Calculated properties

## TiNi2Cu (#59), r2SCAN structure, axes a < c < b
LAK results
ballistic conductance per unit area across the (111) plane: 0.625 ×10¹⁵ S/m²

## H2O adsorbed on Si-terminated tetragonal WSi2(112)
optB88-vdW//rev-vdW-DF2 results
remark: the same calculation in rev-vdW-DF2 missed its lab check on binding energies
ΔG_ads (harmonic approximation, 200 °C, 10 Pa): 0.66 eV
ΔG_ads (harmonic approximation, 300 °C, 10 Pa): 0.87 eV
ΔG_ads (harmonic approximation, 400 °C, 10 Pa): 1.08 eV